First-principles data

## double perovskite Ba2MgWO6 in Fm-3m, Mg on W's site
r²SCAN with HSE06 band edges results
remark: further charges may be stable
number of unpaired electrons in the 0 charge state: 4
number of unpaired electrons in the -1 charge state: 3
number of unpaired electrons in the -2 charge state: 2
number of unpaired electrons in the -3 charge state: 1
number of unpaired electrons in the -4 charge state: 0.00

## Na2PaBr6 in P42/mnm, neutral Br vacancy, site 4f at 0.29 0.29 0, Br-rich
r²SCAN+rVV10 results
E_f (unrelaxed): 3.61 eV
Δμ_tot: 1 μB

## triclinic dimagnesium diborate(10-2) slab, terminated by O over O and Mg2B2O
r2SCAN results
position of filled surface states above the valence band edge: 0.68 eV
energy separation of unfilled surface states below the conduction-band bottom: 0.39 eV
mean in-plane tensile surface stress: 0.9 N/m

## diarsenic triselenide(201) slab in P21/m, terminated by a half-occupied layer of As16Se18 over 3 Se
r²SCAN+rVV10 results
E_surf: 0.33 J m⁻²

## Sb0.75Bi0.25 in R-3m, random-alloy phase
r²SCAN+rVV10 results
mean separation between nearest-neighbor antimony atoms: 2.92 Å
average nearest-neighbor distance d(Sb–Bi): 3.00 Å
mean separation between nearest-neighbor bismuth atoms: 3.06 Å

## Cs2Fe(SO4)2·6H2O in P21/c, (10-2) surface, ending in half a plane of H over half a plane of H and H
r²SCAN+U results
local moment on the iron atoms nearest the surface: 3.50 μB

## Ca2GeO4 in Pnma, neutral Ge vacancy, Ge-rich
r2SCAN results
E_form: 9.86 eV

## wurtzite zinc monoselenide, point defect Se_Zn
r²SCAN with HSE06 band edges results
(-1/-2) level relative to the valence band maximum: 1.85 eV
(-1/-2) level's depth below the conduction band minimum: 0.60 eV

## strontium tantalum nitride Sr2TaN3 in Cmc21, point defect Sr_i, under the most favorable growth conditions for the defect
r²SCAN with HSE06 band edges results
remark: further charges may be stable
defect formation energy at mid-gap: 2.46 eV

## CeYC2Cl2 in Cm
r²SCAN+rVV10 results
m(Ce): 0.77 μB

## ZnSe0.927O0.073 in F-43m, random-alloy phase
HSE06 results
calculated band-gap energy: 1.95 eV

## ordered Mg0.125Zn0.875Se in F-43m, point defect Va_Zn, 4b site (0.5, 0.5, 0.5)
HSE06 results
(+2/0) level relative to the valence band maximum: 0.55 eV
(+2/0) level's depth below the conduction band minimum: 1.94 eV
(0/-1) level relative to the valence band maximum: 0.65 eV
(0/-1) level's depth below the conduction band minimum: 1.84 eV
(-1/-2) level relative to the valence band maximum: 0.87 eV
(-1/-2) level's depth below the conduction band minimum: 1.62 eV